First-principles data

Task: estimate the DFT-r2SCAN result for Ni5Mg2B2As [P4/mbm].
Answer: lightness (L*) 78, a* coordinate in CIELAB color space -1, CIELAB b* (+ yellow, − blue) 5 and C* 5

Task: estimate the DFT-r2SCAN result for Y2ON [C2/c].
Answer: lightness (L*) 90, a* coordinate in CIELAB color space -12, CIELAB b* (+ yellow, − blue) 68 and C* 69

Q: What does DFT-r2SCAN give for V3P [I-4]?
A: The lightness (L*) is 81, the a* coordinate in CIELAB color space is 0.00, the CIELAB b* (+ yellow, − blue) is 3 and the C* is 3.

Q: What does DFT-r2SCAN give for MnPt6In [P4/mmm]?
A: The lightness (L*) is 82, the a* coordinate in CIELAB color space is 1, the CIELAB b* (+ yellow, − blue) is -4 and the C* is 5.

Task: estimate the DFT-r2SCAN result for Hg2Ag2CsF7 [I4/mmm].
Answer: lightness (L*) 37, a* coordinate in CIELAB color space 1, CIELAB b* (+ yellow, − blue) -2 and C* 2

Q: What does DFT-r2SCAN give for Nb2Mo4Si5 [Ibam]?
A: The lightness (L*) is 77, the a* coordinate in CIELAB color space is 1, the CIELAB b* (+ yellow, − blue) is 2 and the C* is 2.

Q: What does DFT-r2SCAN give for Zn6Cu5 [Immm]?
A: The lightness (L*) is 92, the a* coordinate in CIELAB color space is -2, the CIELAB b* (+ yellow, − blue) is 30 and the C* is 30.

Task: estimate the DFT-r2SCAN result for WV2Nb [P4/mmm].
Answer: lightness (L*) 80, a* coordinate in CIELAB color space -1, CIELAB b* (+ yellow, − blue) 0.00 and C* 1

Q: What does DFT-r2SCAN give for FeNiAs [P4/nmm]?
A: The lightness (L*) is 78, the a* coordinate in CIELAB color space is 2, the CIELAB b* (+ yellow, − blue) is 2 and the C* is 2.

Task: estimate the DFT-r2SCAN result for AlGaZr [P-6m2].
Answer: lightness (L*) 75, a* coordinate in CIELAB color space -1, CIELAB b* (+ yellow, − blue) 2 and C* 3

Task: estimate the DFT-r2SCAN result for PtNiNbTa [P4mm].
Answer: lightness (L*) 80, a* coordinate in CIELAB color space -2, CIELAB b* (+ yellow, − blue) 0.00 and C* 2

Task: estimate the DFT-r2SCAN result for Al5GaZn4 [C2/m].
Answer: lightness (L*) 97, a* coordinate in CIELAB color space 0.00, CIELAB b* (+ yellow, − blue) 0.00 and C* 0.00

Task: estimate the DFT-r2SCAN result for BiPd2Sb [Pbcm].
Answer: lightness (L*) 86, a* coordinate in CIELAB color space 1, CIELAB b* (+ yellow, − blue) 7 and C* 7

Task: estimate the DFT-r2SCAN result for Ti2As [Pnma].
Answer: lightness (L*) 76, a* coordinate in CIELAB color space 0.00, CIELAB b* (+ yellow, − blue) 1 and C* 1

Task: estimate the r²SCAN+rVV10 result for Sr4Bi2Sb [I-42d].
Answer: lightness (L*) 64, a* coordinate in CIELAB color space -7, CIELAB b* (+ yellow, − blue) -8 and C* 11

Task: estimate the DFT-r2SCAN result for SnRuLa [Pnma].
Answer: lightness (L*) 75, a* coordinate in CIELAB color space -1, CIELAB b* (+ yellow, − blue) -2 and C* 2

Task: estimate the DFT-r2SCAN result for Ir3Ni3Ta2 [Pmmm].
Answer: lightness (L*) 82, a* coordinate in CIELAB color space 0.00, CIELAB b* (+ yellow, − blue) 0.00 and C* 0.00

Q: What does DFT-r2SCAN give for Pt3PdZr4 [Pm]?
A: The lightness (L*) is 76, the a* coordinate in CIELAB color space is 0.00, the CIELAB b* (+ yellow, − blue) is 6 and the C* is 6.

Task: estimate the DFT-r2SCAN result for Co4HfSc [F-43m].
Answer: lightness (L*) 82, a* coordinate in CIELAB color space 0.00, CIELAB b* (+ yellow, − blue) 2 and C* 2

Q: What does DFT-r2SCAN give for AlRu5Ta4 [P4/mmm]?
A: The lightness (L*) is 77, the a* coordinate in CIELAB color space is -1, the CIELAB b* (+ yellow, − blue) is -3 and the C* is 3.

Task: estimate the DFT-r2SCAN result for Nb3HfSc2N6 [C2/m].
Answer: lightness (L*) 87, a* coordinate in CIELAB color space -2, CIELAB b* (+ yellow, − blue) 8 and C* 9

Task: estimate the DFT-r2SCAN result for Mg4CaBa3 [P4/mmm].
Answer: lightness (L*) 79, a* coordinate in CIELAB color space -2, CIELAB b* (+ yellow, − blue) 0.00 and C* 2

Task: estimate the DFT-r2SCAN result for In4Au3Ba [P4/mmm].
Answer: lightness (L*) 85, a* coordinate in CIELAB color space 2, CIELAB b* (+ yellow, − blue) 5 and C* 5

Q: What does DFT-r2SCAN give for Ni2DyP2 [I4/mmm]?
A: The lightness (L*) is 72, the a* coordinate in CIELAB color space is 2, the CIELAB b* (+ yellow, − blue) is 1 and the C* is 2.